DFT results

formula  symmetry  theory  result
Zn$_{3}$NiSr  Pm$\bar{3}$m  DFT-r2SCAN  electrons per atom (filled shells, Ni 3d) 9.1; band centre from the Fermi level (filled shells, Ni 3d) -2.11 eV; electrons per atom (filled shells, Zn 3d) 10; band centre from the Fermi level (filled shells, Zn 3d) -7.26 eV
MoCeO$_{4}$Br  Pc  r2SCAN+U  electrons per atom (filled shells, Ce 5d) 1.1; band centre from the valence band top (filled shells, Ce 5d) -4.41 eV; electrons per atom (filled shells, Ce 4f) 1.2; band centre from the valence band top (filled shells, Ce 4f) -0.25 eV; electrons per atom (filled shells, Mo 4d) 3.3; band centre from the valence band top (filled shells, Mo 4d) -6.11 eV
CuScAs2  P4/nmm, #129  DFT-r2SCAN  electrons per atom (filled shells, Sc 3d) 1.9; band centre from the Fermi level (filled shells, Sc 3d) -2.52 eV; electrons per atom (filled shells, Cu 3d) 9.7; band centre from the Fermi level (filled shells, Cu 3d) -3.19 eV; electrons per atom (filled shells, As 4s) 1.7; band centre from the Fermi level (filled shells, As 4s) -11.24 eV
Zn$_{9}$CuPd$_{2}$  P$\bar{1}$  DFT-r2SCAN  electrons per atom (filled shells, Pd 4d) 9.6; band centre from the Fermi level (filled shells, Pd 4d) -3.42 eV; electrons per atom (filled shells, Cu 3d) 9.8; band centre from the Fermi level (filled shells, Cu 3d) -3.29 eV; electrons per atom (filled shells, Zn 3d) 10; band centre from the Fermi level (filled shells, Zn 3d) -7.84 eV
Sc3IrGe2  Pnma  DFT-r2SCAN  electrons per atom (filled shells, Ge 4p) 3.3; band centre from the Fermi level (filled shells, Ge 4p) -2.67 eV
GaLaSi$_{2}$  P$\bar{3}$m1  DFT-r2SCAN  electrons per atom (filled shells, Ga 4p) 1.9; band centre from the Fermi level (filled shells, Ga 4p) -4.47 eV; electrons per atom (filled shells, Si 3p) 2.8; band centre from the Fermi level (filled shells, Si 3p) -3.43 eV
Ga$_{3}$LiCs$_{2}$F$_{12}$  R$\bar{3}$m  DFT-r2SCAN  electrons per atom (filled shells, Cs 5p) 5.9; band centre from the valence band top (filled shells, Cs 5p) -4.32 eV; electrons per atom (filled shells, Ga 4s) 0.4; band centre from the valence band top (filled shells, Ga 4s) -5.15 eV; electrons per atom (filled shells, Ga 4p) 0.6; band centre from the valence band top (filled shells, Ga 4p) -3.21 eV
Ga$_{3}$AuSr$_{3}$Ge$_{2}$  P$\bar{6}$2m  DFT-r2SCAN  electrons per atom (filled shells, Au 5d) 9.6; band centre from the Fermi level (filled shells, Au 5d) -4.82 eV; electrons per atom (filled shells, Ga 4s) 1.4; band centre from the Fermi level (filled shells, Ga 4s) -5.92 eV; electrons per atom (filled shells, Ga 4p) 2.3; band centre from the Fermi level (filled shells, Ga 4p) -2.73 eV
Zn$_{2}$Rh$_{4}$Y$_{2}$B  I4/mmm  DFT-r2SCAN  electrons per atom (filled shells, Y 4d) 2.1; band centre from the Fermi level (filled shells, Y 4d) -3.18 eV; electrons per atom (filled shells, Rh 4d) 8.4; band centre from the Fermi level (filled shells, Rh 4d) -2.84 eV; electrons per atom (filled shells, Zn 3d) 9.9; band centre from the Fermi level (filled shells, Zn 3d) -7.70 eV
Ta$_{2}$O$_{5}$  Pmma  DFT-r2SCAN  electrons per atom (filled shells, Ta 5d) 2.3; band centre from the valence band top (filled shells, Ta 5d) -4.23 eV; electrons per atom (filled shells, O 2p) 4.9; band centre from the valence band top (filled shells, O 2p) -2.89 eV
Mo$_{4}$GaLi$_{2}$Cs$_{3}$O$_{16}$  I$\bar{4}$2d  DFT-r2SCAN  electrons per atom (filled shells, Cs 5p) 5.9; band centre from the valence band top (filled shells, Cs 5p) -5.40 eV; electrons per atom (filled shells, Ga 4s) 0.4; band centre from the valence band top (filled shells, Ga 4s) -6.01 eV; electrons per atom (filled shells, Ga 4p) 0.8; band centre from the valence band top (filled shells, Ga 4p) -3.72 eV
Mo$_{5}$V$_{6}$As  Immm  DFT-r2SCAN  electrons per atom (filled shells, As 4p) 3.7; band centre from the Fermi level (filled shells, As 4p) -5.04 eV